When the aqueous cleavage of the Si-C bond of Si(OH)2F-CH2SiH3 (a cluster model of SiC or SiCO) by OH⁻ with N(CH3)4⁺ (3 extra explicit H2O, [preassociated etchant] = 1 M, associative mechanism) is calculated with PBE0-D3(BJ)/SMD//B3LYP-D4 (remark: this method missed its lab check), the overall free-energy barrier ΔG‡ (25 °C, largest climb from the reactants or any earlier minimum) is 118.5 kJ mol⁻¹ and the log10 k (Eyring, per bond, k in s⁻¹, 25 °C, 1 M preassociated etchant) is -8.0.
We ran r2SCAN+rVV10 on a surface Si atom (bonded to O and 2 C, and to O of the adsorbate; 1.9 Å below the adsorbate-free surface's top heavy atom) beside reacted benzaldehyde (turned into C8H9O (with CH3 from the slab, on Si)) on amorphous SiO2 with 2.1 OSiMe3 and 2.1 OH per nm² (coverage 0.69 per nm²) (remark: one small patch, and a learned potential made the glass; the surface is metastable, as it has a lower form; other products may be lower) and found that its internuclear distance of the silicon-oxygen bond is 1.69 Å, its internuclear distance of the silicon-carbon bond is 1.85 Å and its bond length between surface Si and adsorbate O is 1.63 Å.
When the breaking of the Si-Ge bond in a cluster model of SiGe, SiH<sub>2</sub>(GeH<sub>3</sub>)-GeH<sub>3</sub>, on reaction with HF<sub>2</sub>⁻ in the aqueous phase (1 M etchant, 4 more waters treated explicitly, associative channel) is calculated with r2SCAN-D4/SMD//B3LYP-D4 (remark: this method missed its lab check; no saddle was found, so a constrained structure stands in for it; in ωB97M-V/SMD it lies below a neighboring minimum, so is no barrier from that side), the ΔG(isolated reactants → transition state 2) for cleavage of the Si–Ge bond at 25 °C is 77.5 kJ mol⁻¹.
We ran r2SCAN on HSE06 geometries on the nitrogen-nitrogen pair (NO–NO) in cubic yttrium oxide [Ia-3] (charge +1, spin 1/2, about C2 symmetry, nucleus: O with 4 Y at 2.23 to 2.34 Å, 4.63 Å from the atom with the most spin, mean of 4 alike) and found that its electric quadrupole interaction constant eQV_zz/h of O-17 is -0.92 MHz and its integrated spin magnetization in the atom's Voronoi volume is 0.005 electrons.
We ran PBEsol on r2SCAN geometries on Ta in solid solution in diniobium nitride [P-31m] (element-rich limits at μ<sub>i</sub> = μ<sub>i</sub>(pure element) or where a vacancy formation energy reaches zero, other compounds neglected) (remark: not checked against measurements; a lower, disordered structure isn't counted; this route is in doubt) and found that its equilibrium interstitial diffusion activation energy Q in the Nb-rich limit, measured from its lowest-energy site is 8.59 eV and its equilibrium interstitial diffusion activation energy Q in the N-rich limit, measured from its lowest-energy site is 10.20 eV.
When an In atom (bonded to 5 O; 3.78 Å from the defect) at interstitial H (charge -1; as H on metal; nearest metals Ga at 1.6 Å, In at 2.1 Å, In at 2.9 Å, Zn at 3.4 Å and Ga at 3.7 Å) in a-InGaZnO (In:Ga:Zn = 2:1:3) is calculated with LAK on r2SCAN geometries (remark: such values missed their lab check, which had only other elements; a learned potential made the glass; usually not the lowest form at this charge; includes a lasting rearrangement of the glass), the nuclear quadrupole interaction constant C_Q(¹¹⁵In) is 82 MHz.
We ran RPBE//rev-vdW-DF2 on the reaction Si3H8* → SiH3SiHSiH3* + H* on Si-terminated MnP-type RhSi(011) (axes b < a < c) precovered with 8.8 Cl per nm² (1.58 nm² cell) (remark: the barrier may be far too high, as the path may not begin at the reactant's lowest pose; the layer rearranges into a higher form than its reference, and a lower one may exist; the barrier may be too low, as DFT didn't follow the whole path) and found that its energy of the activated complex relative to the reactant in the gas phase is 2.09 eV.
We ran RPBE on rescaled r2SCAN geometries on an extra Cl atom in amorphous Ta50C25N25 (mean over cells, without zero-point energy) (remark: not checked against measurements; for H in metallic glasses such barriers are mostly above the measured ones; a learned potential made the glass) and found that its E<sub>a</sub>,perm (per atom, vs. Cl<sub>2</sub> gas) is 4.08 eV.
When C<sub>2</sub>H<sub>6</sub>(ads) on bare monoclinic-phase HfO<sub>2</sub>(001) (adsorbed without dissociation, 0.95/nm²) is calculated with RPBE-D3//r2SCAN+rVV10 (remark: the surface is metastable, as it has a lower form), the adsorption energy (negative if bound) is -0.23 eV.
We ran rev-vdW-DF2 on the sublimation In2(dmae)2(Me)4(s) → In2(dmae)2(Me)4(g) (molecular crystal, space group Pna21) (remark: this method missed its lab check on differences between like compounds; this functional's sublimation energies depend on the pseudopotentials) and found that its ΔE<sub>sub</sub> (static, no vibrations) is 120.4 kJ mol⁻¹, its enthalpy of sublimation at 298 K is 115.9 kJ mol⁻¹, its energy required to separate the crystal into isolated molecules frozen at their crystal geometry is 126.3 kJ mol⁻¹ and its conformational energy change from the in-crystal to the relaxed gas-phase geometry is -5.8 kJ mol⁻¹.
We ran r2SCAN on an O atom (bonded to 3 Ga; 3.19 Å from the defect) at interstitial H (charge +1; as a hydroxyl; nearest metals Ga at 2.3 Å, Ga at 2.5 Å, Ga at 2.6 Å, Ga at 2.7 Å and Ga at 2.9 Å) in amorphous oxide of In and Ga in the atomic ratio 1:5 (remark: such values missed their lab check; a learned potential made the glass) and found that its ¹⁷O NMR quadrupolar coupling parameter C_Q is 5.07 MHz and its quadrupolar asymmetry parameter η<sub>Q</sub> is 0.46.
We ran HSE06 ΔSCF on r2SCAN+rVV10 geometries on a C atom (in C6H18HfN3; bonded to 3 H and N; one of 6 alike) of the adsorbed product of the step Hf(NMe2)4 → Hf(NMe2)3* + NMe2* on clean anatase TiO<sub>2</sub>(101) (θ = 0.86 nm⁻²) (remark: not checked against measurements; the product may have lower forms) and found that its C 1s core-level shift (CLS) vs. C bonded to 3 H and N in gas-phase TDMAH, averaged over 8 such atoms is -0.17 eV.